Q: What does HSE06 hybrid DFT give for N replacing O near the interface of an amorphous SiO2 layer on amorphous InGaZnO4 (mixed In/Si/Zn coordination (1/1/1), 0.3 Å inside a-SiO2 from interface 1) (remark: one site in one model; a metastable level; includes a wider rearrangement of the stack; not converged with the cell's size; this method missed its lab check)?
A: The transition level above valence band of amorphous SiO2 (+2/+1) is 1.73 eV, the transition level below conduction band of amorphous SiO2 (+2/+1) is 5.75 eV, the transition level above valence band of amorphous InGaZnO4 (0/-1) is 2.09 eV, the transition level below conduction band of amorphous InGaZnO4 (0/-1) is 0.53 eV, the transition level above valence band of amorphous SiO2 (0/-1) is 2.49 eV and the transition level below conduction band of amorphous SiO2 (0/-1) is 4.98 eV.

Q: What does HSE06 hybrid DFT give for a vacant Si site near the interface of SiO2 on 4H-SiC(1-100) (0.2 Å from interface 2 inside the 4H-SiC, coordinated by 3 C and 1 O) (remark: one site in one model; one charge is only metastable; this method missed its lab check)?
A: The transition level above valence band of amorphous SiO2 (-3/-4) is 6.20 eV and the transition level below conduction band of amorphous SiO2 (-3/-4) is 1.27 eV.

Q: What does HSE06 hybrid DFT give for a vacancy on the Ga site near the interface of SiO2 and GaN (1-100) (depth 3.4 Å in GaN from interface 2, 4 N nearest neighbours) (remark: one site in one model; this method missed its lab check)?
A: The transition level above valence band of amorphous SiO2 (-1/-2) is 3.17 eV, the transition level below conduction band of amorphous SiO2 (-1/-2) is 4.30 eV, the transition level above valence band of GaN (-2/-3) is 2.55 eV, the transition level below conduction band of GaN (-2/-3) is 0.66 eV, the transition level above valence band of amorphous SiO2 (-2/-3) is 3.82 eV and the transition level below conduction band of amorphous SiO2 (-2/-3) is 3.65 eV.

Task: estimate the HSE06 hybrid DFT result for interstitial O near the interface of monoclinic ZrO2(001) on amorphous SiO2 (2.4 Å into the monoclinic ZrO2 from interface 1, bonded to 1 O at charge +2, bonded to 1 Si + 1 Zr at charge -2) (remark: one site in one model; a metastable level; the defect moves or rebonds away from this site; this method missed its lab check).
Answer: transition level above valence band of amorphous SiO2 (0/-1) 3.03 eV, transition level below conduction band of amorphous SiO2 (0/-1) 4.45 eV, transition level above valence band of monoclinic ZrO2 (-1/-2) 2.00 eV, transition level below conduction band of monoclinic ZrO2 (-1/-2) 3.20 eV, transition level above valence band of amorphous SiO2 (-1/-2) 2.54 eV and transition level below conduction band of amorphous SiO2 (-1/-2) 4.93 eV

Q: What does HSE06 hybrid DFT give for a regular O atom (as a self-trapping site) near the interface of amorphous HfO2 on amorphous SiO2 (1.1 Å into the amorphous HfO2 from interface 1, at a site bonded to 2 Hf) (remark: one site in one model; a metastable level; the glass itself may hold the carrier; this method missed its lab check)?
A: The transition level above valence band of amorphous SiO2 (+1/0) is 0.94 eV and the transition level below conduction band of amorphous SiO2 (+1/0) is 6.53 eV.